CoGa4Mn3 in P4/mmm, +2% biaxial strain in the (110) plane by PBEsol => volume 13 Å^3/atom